DFT results

Q: What does Boltzmann equation in PET-MAD, on a structure that the potential relaxed and DFT didn't give for CsLuMg2Se4 in P-3m1 (temperature: 300)?
A: The mean LTC at 300 K (phonon Boltzmann equation, machine-learned force field) is 4.15 W/mK, the lattice thermal conductivity along the most conductive direction at 300 K from the Boltzmann transport equation with a machine-learned potential is 5.21 W/mK, the phonon thermal conductivity κph in the direction where it is lowest, from the Boltzmann equation with an ML potential at 300 K is 2.03 W/mK, the κL,max/κL,min at 300 K (MLIP, BTE) is 2.57, the average isotopically pure lattice thermal conductivity at 300 K (BTE, machine-learning potential) is 4.30 W/mK and the MLIP-BTE average phonon linewidth normalized by frequency at 300 K is 1.30 %.

Q: What does an independent-particle absorption spectrum (r²SCAN, shifted to HSE06's gap) give for Lu₂Pb₄O₇ in P4̄2m?
A: The calculated offset of the absorption edge above Eg is 0.10 eV, the Δn(589 nm) is 0.113 and the 589 nm refractive index is 2.43.

Q: What does r²SCAN+rVV10 give for BiGeO₄ in P2/c?
A: The formation energy per atom is -1.43 eV/atom.

Q: What does r²SCAN+U give for CuGdLaO₄ in Pbcm (remark: without LO-TO splitting)?
A: The highest Γ-point phonon frequency is 647 cm^-1.

Task: estimate the HSE result for Tl₃VO₄ (thallium(I) orthovanadate) in P6₃.
Answer: calculated Eg 3.28 eV

Task: estimate the r²SCAN result for Zr2Se3 in R-3.
Answer: logarithmic average phonon frequency ω_log in r2SCAN 11.8 meV, intrinsic London penetration depth calculated with r²SCAN 91 nm, coherence length ξ of the defect-free superconductor calculated with the r2SCAN functional 309 nm, Fermi-surface variation of the superconducting energy gap Δ calculated with r2SCAN 38 % and r2SCAN product λ⟨ω²⟩ of EPC constant and mean square phonon frequency 114 meV²

Task: estimate the r²SCAN result for Ti₂MgN₃ in Immm.
Answer: calculated Eg 0.00 eV

Task: estimate the Boltzmann equation in r²SCAN+rVV10 result for Mg3CdSb8 in C222 (temperature: 300).
Answer: isotropic average of the lattice thermal conductivity tensor at 300 K (Boltzmann transport, r2SCAN meta-GGA) 2.11 W/mK, lattice contribution to the thermal conductivity along the least conducting axis at 300 K, calculated by solving the BTE with the r²SCAN functional 1.59 W/mK, lattice thermal conductivity anisotropy ratio κ_max/κ_min at 300 K (BTE, r2SCAN) 1.65, r2SCAN BTE mode-averaged phonon linewidth normalized by frequency at 300 K 1.33 % and proportion of κL due to wave-like phonon tunnelling at 300 K (Boltzmann equation, r2SCAN) 3.54 %

Task: estimate the r²SCAN result for Hf2CSe in P63/mmc.
Answer: √⟨v_F²⟩ 6.46 10⁵ m/s, Drude plasma frequency for E ∥ a 3.46 eV, b-axis plasma energy ħω_p 3.46 eV and ωp (E ∥ c) 2.65 eV

Q: What does r²SCAN+D4 give for LaBiTe5 in Cmcm?
A: The formation energy per atom is -0.70 eV/atom.

Task: estimate the r²SCAN result for Ga₂Cu₂Co in I4/mmm.
Answer: modulus of rigidity (G) 54 GPa and elastic modulus (E) 145 GPa

Q: What does r²SCAN+rVV10 give for Cs2CdGeSe4 in C2/c?
A: The lattice thermal conductivity κa at 300 K from r2SCAN BTE calculations is 0.36 W/mK, the lattice contribution to the thermal conductivity along b at 300 K (Boltzmann transport, r2SCAN meta-GGA) is 0.33 W/mK, the r2SCAN BTE lattice thermal conductivity along c at 300 K is 0.27 W/mK, the Λ at κ_cum/κL = 0.5 (r2SCAN phonon BTE, 300 K) is 23.5 nm, the isotopically pure average lattice thermal conductivity at 300 K (r2SCAN, BTE) is 0.32 W/mK and the τ_4ph⁻¹/τ_tot⁻¹ for heat-carrying modes (r2SCAN-BTE, T = 300 K) is 19.0 %.

Task: estimate the r²SCAN result for NiLaAsO₆ in P6̄c2.
Answer: lattice thermal conductivity κa at 300 K from r2SCAN BTE calculations 15.92 W/mK, lattice contribution to the thermal conductivity along b at 300 K (Boltzmann transport, r2SCAN meta-GGA) 15.92 W/mK, r2SCAN BTE lattice thermal conductivity along c at 300 K 12.77 W/mK, Λ at κ_cum/κL = 0.5 (r2SCAN phonon BTE, 300 K) 41.3 nm, isotopically pure average lattice thermal conductivity at 300 K (r2SCAN, BTE) 14.97 W/mK and τ_4ph⁻¹/τ_tot⁻¹ for heat-carrying modes (r2SCAN-BTE, T = 300 K) 3.1 %

Q: What does HSE give for Bi₂Mg₂Ca in P3̄m1?
A: The calculated Eg is 1.06 eV.

Q: What does r²SCAN give for Y₅Si₃B in P6₃/mcm?
A: The formation energy per atom is -0.62 eV/atom.

Q: What does Boltzmann transport with scattering in proportion to the density of states (r²SCAN's bands fitted to HSE06's, with spin-orbit coupling) give for Bi₂SbS₃ in P3̄m1 (temperature: 300, bands: hse06)?
A: The thermopower of the undoped material at 300 K with DOS-proportional scattering is -124 μV/K.

Task: estimate the an optimally tuned hybrid result for Al₃ScN₄ in Pmn2₁.
Answer: calculated Eg 5.60 eV

Task: estimate the r²SCAN+U result for TiMnO₄ in I4₁md.
Answer: largest atomic magnetic moment 2.56 μB, saturation magnetization 0.00 T and min(E_non-FM) − EFM -6 meV per magnetic atom

Task: estimate the r²SCAN result for a (101̄0) slab of 4H-aluminium nitride in P6₃mc.
Answer: E_surf 2.79 J/m²

Q: What does r²SCAN, harmonic give for WNb₃ in Cmme?
A: The softest optical mode frequency at the Γ point (r2SCAN, negative for an unstable mode) is 36 cm^-1, the highest optical phonon frequency at the Gamma point calculated with r2SCAN without LO/TO splitting is 212 cm^-1, the r2SCAN frequency of the softest cell-doubling mode (imaginary shown as negative) is 13 cm^-1, the softest unstable phonon frequency calculated with the r2SCAN functional (negative, or 0 if there is none) is 0 cm^-1, the max. phonon freq. (r2SCAN) is 252 cm^-1 and the phonon DOS centroid (r2SCAN) is 159 cm^-1.

In the lab, SrSiO3 (C2/c) shows a formation enthalpy of -1633.9 kJ/mol (298 K).
Task: estimate the r²SCAN+rVV10 result for cubic perovskite strontium metasilicate.
Answer: formation energy per atom -3.08 eV/atom

Task: estimate the r²SCANh result for In₁₄O₁₅ in Cm.
Answer: formation energy per atom -1.55 eV/atom

Q: What does r²SCAN give for Al₅Zn in P6₃/mmc?
A: The avg. imaginary dielectric constant from band-to-band transitions (800–2500 nm) is 115.0, the mean absorption cross section per unit volume of a small sphere in water at wavelengths from 700 to 1350 nm is 0.8 μm² per μm³ and the mean absorption cross section per unit volume of a small sphere in water at wavelengths from 400 to 700 nm is 3.0 μm² per μm³.

Task: estimate the r²SCAN's bands fitted to HSE06's (with spin-orbit coupling) result for Li₃N (trilithium nitride) in Pm3̄m (temperature: 600, bands: hse06, doping: 21).
Answer: HSE06+SOC band gap of the bands used (negative for band overlap) 1.67 eV